SOGGA gives the point defect W$_{\mathrm{Nb}}$ in trigonal HfNbMo$_{2}$N$_{4}$ (space group #156) (on 1 of 4 sublattice sites) a mean density of states in a window of roughly ±0.4 eV centred on E$_{F}$ of 0.484 states/eV per atom. rMS-RPBEl predicts that tetragonal CaIrPtSi$_{2}$ (space group #129) has a mean density of states in a window of roughly ±0.4 eV centred on E$_{F}$ of 0.355 states/eV per atom. r2SCAN meta-GGA predicts that trigonal SnGeSi$_{4}$ (space group #164) has a mean density of states in a window of roughly ±0.4 eV centred on E$_{F}$ of 0.087 states/eV per atom. DFT-LDA gives rhombohedral PuB$_{2}$C (space group #166) a mean density of states in a window of roughly ±0.4 eV centred on E$_{F}$ of 1.319 states/eV per atom, a DOS spin polarization near E$_{F}$ of 80.01 % and a maximum site-projected spin moment of 4.215 μ_B. BEEF-vdW predicts that a neutral C vacancy (site 2 of 3) in TaNb4C5 (space group R-3m) (40-atom cell) has a mean density of states in a window of roughly ±0.4 eV centred on E$_{F}$ of 0.380 states/eV per atom. DFT (PBEsol) gives the point defect Sc$_{\mathrm{Y}}$ in rhombohedral MgYAu$_{4}$Zn$_{2}$ (space group #166) (on 1 of 4 sublattice sites) a mean density of states in a window of roughly ±0.4 eV centred on E$_{F}$ of 0.345 states/eV per atom. DFT (PBEsol) gives Bi substituting for Te (site 2 of 4) in a sheet of TaMoTe4 (1 in 24) a mean density of states in a window of roughly ±0.4 eV centred on E$_{F}$ of 0.369 states/eV per atom. r2SCAN meta-GGA gives tetragonal MoRh$_{3}$Al$_{2}$ (space group #123) a mean density of states in a window of roughly ±0.4 eV centred on E$_{F}$ of 0.416 states/eV per atom. HSE06 hybrid DFT predicts that Al substituting for Ni in NiB (space group Cmcm) (1 in 12) has a mean density of states in a window of roughly ±0.4 eV centred on E$_{F}$ of 0.243 states/eV per atom. vdW-DF2 predicts that the point defect V$_{\mathrm{La}}^{0}$ (next to 1 Ir, 2 Pd and 3 Te) in monoclinic La$_{4}$IrPdTe$_{2}$ (space group #10) (supercell size: 32 atoms) has a mean density of states in a window of roughly ±0.4 eV centred on E$_{F}$ of 0.641 states/eV per atom. r2SCAN meta-GGA predicts that the point defect Cu$_{\mathrm{Co}}$ (next to 12 Co) in tau-Co$_{23}$B$_{6}$ (on 1 of 23 sublattice sites) has a mean density of states in a window of roughly ±0.4 eV centred on E$_{F}$ of 0.858 states/eV per atom, a DOS spin polarization near E$_{F}$ of -59.05 %, a net spin magnetic moment per cell of 32.02 μ_B and a maximum site-projected spin moment of 2.218 μ_B. HISS predicts that orthorhombic Sr$_{5}$CaZn$_{6}$ (space group #65) has a mean density of states in a window of roughly ±0.4 eV centred on E$_{F}$ of 0.604 states/eV per atom. MS0 gives MgPd6Ag5 (space group Cmmm) a mean density of states in a window of roughly ±0.4 eV centred on E$_{F}$ of 0.501 states/eV per atom. OFR2 gives tetragonal Zr$_{4}$GaB (space group #124) a mean density of states in a window of roughly ±0.4 eV centred on E$_{F}$ of 1.076 states/eV per atom. DFT (PBEsol) predicts that Ba3RuN3 (space group P63/m) has a mean density of states in a window of roughly ±0.4 eV centred on E$_{F}$ of 0.750 states/eV per atom. DFT-LDA predicts that a neutral H interstitial in Ti4Co7Ge6 (space group Im-3m) (34-atom cell) (remark: doubtful: the average over energy may be far from the value at the Fermi level itself, and can even change the other way) has a mean density of states in a window of roughly ±0.4 eV centred on E$_{F}$ of 0.807 states/eV per atom.